Q: What does PBEsol give for Al2 F8 K1 Rb1 (#65)?
A: The enthalpy of formation is -3.4 eV atom⁻¹.

Q: What does PBEsol give for InGaSb2 (P3m1)?
A: The enthalpy of formation is -0.1 eV atom⁻¹.

Q: What does PBE give for Ag2 In3 Mg1 Sr2 (#107) (remark: doubtful: it includes the strain energy of another functional's geometry)?
A: The enthalpy of formation is -0.2 eV atom⁻¹.

Task: estimate the PBE result for Hf4 Nb2 Si8 Ta1 Ti1 (#65) (remark: doubtful: it includes the strain energy of another functional's geometry).
Answer: enthalpy of formation -0.4 eV atom⁻¹